Calculated properties

At the HSE06 on r2SCAN geometries level, an O atom (bonded to 2 In and 1 Ga; 3.17 Å from the defect) at interstitial H (charge +1; as a hydroxyl; nearest metals Ga at 2.2 Å, Ga at 2.4 Å, Zn at 2.5 Å, In at 3.0 Å and In at 3.0 Å) in amorphous In-Ga-Zn-O (In:Ga:Zn = 3:2:1) (remark: such values missed their lab check; a learned potential made the glass) shows a ¹⁷O quadrupolar coupling constant C_Q of 4.03 MHz.

According to r2SCAN ΔSCF on r2SCAN+rVV10 geometries, an F atom (in C5HF4O2; bonded to C; one of 4 alike) of reacted hexafluoroacetylacetone (enol) (split into C5HF4O2 (on Ti), 2 × F (on Ti) and H (on Ti)) on adsorbate-free Ti (0001) facet (coverage 0.84 per nm²) (remark: its lab check passed, but had no case like this; other products may be lower) has a BE(F 1s) relative to the Fermi edge with single-line experimental calibration of 687.94 eV.

According to r2SCAN+rVV10, the reaction SiHCl(g) → SiHCl* (addition to dangling bonds; one Si atom bonds to the bare site) at a bare Si atom on otherwise H-covered 3C-SiC(001)-2×1 (a neighbouring Si bears H, 1.52 nm² cell) has a zero-point correction to ΔE_rxn, from the separated reactants to the product of 0.09 eV.

At the rev-vdW-DF2//r2SCAN+rVV10 level, the reaction WF5* → WF4* + F* (further dissociation; following WF6 → WF5* + F*; the grafted W is bonded to one N of the surface) on bare TiN(100) (1.16 nm² cell) (remark: not checked against measurements; its electronic state is in doubt) shows a forward activation energy of 1.28 eV and an activation energy for the back reaction of 0.82 eV.

According to r²SCAN, an In atom (with a share of the trapped electrons; neighbours O at 2.17, 2.18, 2.50 and 2.53 Å; nearest metal Zn at 2.66 Å; 1.79 Å from the defect) at an O vacancy holding one H (charge -1; as H on metal; the missing O was bonded to 1 In and 3 Zn; nearest metals Zn at 1.7 Å, In at 1.8 Å, Zn at 2.2 Å, Zn at 2.5 Å and Zn at 3.5 Å) in amorphous In-Ga-Zn-O (In:Ga:Zn = 1:1:2) (remark: a learned potential made the glass; it may ionize in a larger cell; metals trap two of the electrons, and in HSE06 such forms are almost never as stable as charge +1) has an additional s electron count in the atom's sphere compared with its defect-free value of 0.27.

At the HSE06 ΔSCF on r2SCAN geometries level, a Zn atom (neighbours O at 1.96, 2.00, 2.03 and 2.04 Å; nearest metal Zn at 2.60 Å; 2.56 Å from the defect) at interstitial H (charge +1; as a hydroxyl; nearest metals Zn at 2.5 Å, Zn at 2.6 Å, Zn at 2.6 Å, Zn at 2.7 Å and Zn at 2.9 Å) in amorphous In-Zn-O with In:Zn = 1:2 (remark: not checked against measurements; a learned potential made the glass; without the cell's charged background, about 0.2 eV higher per unit of positive charge) shows a Zn 2p BE shift vs. mean Zn BE of the defect-free film of 0.38 eV.

According to HSE06 ΔSCF, an added O atom (bonded to 2 Si at 1.64 Å with an angle of 122°; 3.6 Å into the amorphous Si4O5N2 from the interface) at an N dangling bond (backed by two Si) with O in place of the N (charge 0; 3.6 Å into the amorphous Si4O5N2 from the interface) in a stack of Si4O5N2 on Si(001) (remark: atoms' shifts narrowly missed their lab check; one small model of the interface) has an O 1s chemical shift from the average binding energy in the bulk-like region of the amorphous Si4O5N2 in the absence of the defect of -0.31 eV.

According to transition-state theory on r2SCAN+rVV10, one adsorbed Al atom at an A-type step (square microfacet) of Al(111) with an alternating Al–Mg step edge (remark: this method missed its lab check on barriers; the adatom is metastable, as it's lower once it enters or rearranges the surface; the added element's arrangement is assumed) has a hop frequency per pathway on the terrace at 25 °C of 1.1e+11 s⁻¹.

According to HSE06, the oxygen vacancy with an added sulfur atom near the interface of orthorhombic Hf0.5Zr0.5O2(100) deposited on amorphous SiO2 (0.7 Å into the orthorhombic Hf0.5Zr0.5O2 from interface 1) (remark: one site in one model; a lower state of another sort isn't counted; not checked against measurements) has an energy required to remove the S atom to a free neutral atom at fixed defect charge +2 of 0.82 eV and a binding energy (positive if bound) relative to a free S atom (Fermi level at mid-gap of orthorhombic Hf0.5Zr0.5O2) of 1.31 eV.

At the r²SCAN level, an In atom (bonded to 5 O; 3.99 Å from the defect) at an O vacancy with one H 3.3 Å away (charge -1; as H on metal; the missing O was bonded to 3 In; the metals nearest to the vacant site are In at 1.4 Å, In at 1.9 Å, In at 2.3 Å, In at 3.1 Å and In at 3.8 Å) in a-In2O3 (remark: not checked against measurements; a learned potential made the glass; metals trap two of the electrons, and in HSE06 such forms are almost never as stable as charge +1; without the cell's charged background, about 0.2 eV higher per unit of positive charge; with the core hole its sign may differ) shows an initial-state ΔBE(In 1s) vs. the In mean in the defect-free film of -0.05 eV and an initial-state In 1s core-level binding energy shift relative to the same atom in the defect-free structure of 0.03 eV.

According to HSE06-D3(BJ)//r2SCAN+rVV10 with a ωB97M-V cluster correction, the etch step (*Ge)2(*GeF)GeF + H(g) → (*Ge)2GeHF + *GeF• (H• breaking the Ge-Ge dimer bond) on Ge(100)-(2×1), with one F on each dimer atom (1.28 nm² cell) (remark: not checked against measurements) has a product energy minus the sum of the isolated reactant energies of -2.00 eV.

At the r2SCAN+rVV10 level, the C-graphene system (single atom, defect-free sheet, no substrate) (remark: r2SCAN+rVV10 missed the one such barrier measured; bonds of the sheet break open; changing places with one of the sheet's atoms may be far easier; changing places with one of the sheet's atoms is probably far easier) shows a ΔE from the free atom to the saddle point for through-sheet diffusion of 1.76 eV.

According to DD-RSH-CAM, Gd incorporated on the Ge sublattice in hexagonal GeO$_2$ has a nearest-neighbour distance dNN of Gd (neighbour: O), charge +3 of 1.99 angstrom, a Δr(Gd) from the lattice site, q = +3 of 2.09 angstrom, a nearest-neighbour distance dNN of Gd (neighbour: O), charge +2 of 2.06 angstrom, a Δr(Gd) from the lattice site, q = +2 of 1.25 angstrom, a nearest-neighbour distance dNN of Gd (neighbour: O), charge 0 of 2.08 angstrom and a Δr(Gd) from the lattice site, q = 0 of 0.54 angstrom.

According to GGA-PBEsol, HfO2 (polar orthorhombic, No. 29) doped with Al and V on 9.38% and 9.38% of the cation sites respectively (stress-free, one quasi-random Hf26Al3V3O64 cell, single domain, axis 1 the long one and 3 along the polarization as counted from fluorite) (remark: not checked against measurements) has an elastic constant C44 of 65 GPa, an elastic constant C55 of 45 GPa and an elastic constant C66 of 74 GPa.

According to DD-r2SCAN, the Ti_Zn defect in zinc selenide (ZnSe) (in its lowest form at each charge) (remark: not checked against measurements) has a triply degenerate eigenvalue of the elastic dipole tensor (q = 0, > 0 for dilatation of the crystal) of 3.8 eV.

At the scalar-relativistic ωB97M-V level, an isolated neutral Ta–Pb atom pair (lowest electronic state found, relative to the separate atoms) (remark: not checked against measurements; lacks spin-orbit coupling, which matters here) shows a pair potential V(r) at r = 1.2 Å of 144.8 eV, a pair potential V(r) at r = 1.3 Å of 95.86 eV, a pair potential V(r) at r = 1.4 Å of 63.76 eV, a pair potential V(r) at r = 1.5 Å of 42.44 eV, a pair potential V(r) at r = 1.6 Å of 28.15 eV and a pair potential V(r) at r = 1.8 Å of 11.58 eV.